Computed values

Calculations on GeTe$_2$ in P3$_1$21 with DFT (r2SCAN) (remark: without LO-TO splitting) yield a highest-frequency Γ mode without LO–TO splitting of 227 cm-1.
Calculations on NaZnIrH$_6$ (sodium zinc iridium hydride) in F$\bar{4}$3m with DFT-PBEsol (remark: without LO-TO splitting) yield a highest-frequency Γ mode without LO–TO splitting of 2116 cm-1.